Calculated properties

Calculations on anti-site disordering in tetragonal Os2Al3 (#139) (long-range order parameter 0.75, where 1 is ordered and 0 random, begun with parallel moments) with GGA-PBEsol yield a shortest Os–Os distance of 2.44 Å, a minimum interatomic distance r_min for Os-Al pairs of 2.38 Å and a shortest Al–Al distance of 2.52 Å.